Crystal & Symmetry & Method & Result \\
\hline
delafossite AgAlO$_2$ & R$\bar{3}$m, rhombohedral & PBEsol, Reuss's bound at 300 K & bulk modulus in the Reuss approximation at room temperature calculated with the PBEsol functional 159.8 GPa \\
BiGdH$_2$Rh & P6$_3$/mmc, hexagonal & r2SCAN & ΔH$_f$ -0.56 eV/atom \\